Computed values

The band of the O-H stretch of hydrogen-bonded OH bonded to Si (the higher in wavenumber of 2 such; one mode per cell) at the reacting site after the step O-H* + SiMe3(NC4H8) → O-SiMe2(NC4H8)* + CH4 on α-cristobalite SiO2(101) with a single-silanol density of 4.9 nm⁻² (1.6 nm² cell) was studied in DFT (PBEsol) (remark: not checked against measurements; the product may have lower forms; rough, from few k-points), where its sum of the two in-plane components of the infrared intensity per cell equals 1100 km/mol.
Within r2SCAN+rVV10, the band of the antisymmetric deformation of CH3 bonded to Si (6 modes per cell) at the reacting site after the step Si-H* + SiMe3(NMe2) → Si-SiMe3* + HNMe2 on H-passivated Si(100)-2×1 surface made up of H–Si–Si–H dimers (1.2 nm² cell) (remark: not checked against measurements; the product may have lower forms) is found to have an IIR per cell (E ⊥ surface) of 8.5 km/mol.